1. hexagonal VSi2(10-10) slab, V termination above 2 Si: DFT-r2SCAN WF 3.66 eV; vs lab value: VSi2 (P6222): work function = 3.2 eV (298 K)
2. LiNbO3-type LiTaO3, Cl_O, at the defect's most favorable μ limit: r2SCAN with HSE06 band edges (remark: further charges may be stable) formation energy with the Fermi level at midgap 0.55 eV
3. Y3Ni6Al2 (Im-3m), V_Ni^×, Ni-rich limit: DFT-r2SCAN unrelaxed formation energy E_f 1.89 eV, change in net magnetic moment 0.0 Bohr magnetons
4. CaSnO3(110) slab (Imma), half a plane of CaO termination above O, from the bulk band edges: DFT-r2SCAN electron affinity χ 3.69 eV
5. Cu2GaAlTe4(101) slab (I-42m), half a plane of Ga termination above Te, from the bulk band edges: DFT-HSE06 electron affinity χ 4.31 eV
6. LiSr2Al(CN2)4(001) slab (C2/c), half a plane of N termination above C: DFT-r2SCAN specific surface energy 0.47 J/m^2
7. ZrO2 (P4_2/nmc), Al_i: DD-RSH-CAM (remark: further charges may be stable) (+3/+1) thermodynamic transition level above the valence band edge 5.62 eV, (+3/+1) thermodynamic transition level below the conduction band edge 1.04 eV
8. TbFe2Si2(101) slab (I4/mmm), Fe termination above Si: DFT-r2SCAN WF 4.44 eV
9. wurtzite AlN (P6_3mc), Ag_Al: DD-RSH-CAM free-to-bound emission linewidth at room temperature (electron capture in charge state -1) 0.54 eV
10. Ca2ZnO3 (Cmc2_1), Zn_i, at the defect's most favorable μ limit: r2SCAN with HSE06 band edges (remark: further charges may be stable) formation energy with the Fermi level at midgap 1.53 eV
11. V2P4S13(001) slab (P-1), S termination above S, from the bulk band edges: r2SCAN+rVV10 electron affinity χ 5.71 eV
12. Cs(C2HO4)(C2H2O4)·2H2O(100) slab (P-1), H (out of CsH2) termination above HO, from the bulk band edges: r2SCAN+rVV10 electron affinity χ 2.78 eV